First-principles data

crystal; symmetry; case; method; WF [eV]
SrPtSi; P213; (520) surface; r2SCAN; 3.5
scandium digermanide; Cmcm, orthorhombic; (131)-oriented surface; r2SCAN; 4.1
ZrCuSi; Pnma, orthorhombic; (111)-oriented surface; r2SCAN; 3.4
Ni4Be3Ge; P4/mmm, tetragonal; (112)-oriented surface, non-spin-polarized; r²SCAN+rVV10; 5.1
Lu3Si4; Immm, orthorhombic; (100)-oriented surface; r2SCAN; 3.7
ScPd4Au4; I4/mmm, tetragonal; (301)-oriented surface; r2SCAN; 4.8
Pt2Si3; P63/mmc, hexagonal; (0001)-oriented surface; r2SCAN; 4.3
BaPt3In2; P6/mmm, hexagonal; (30-31)-oriented surface; r2SCAN; 3.4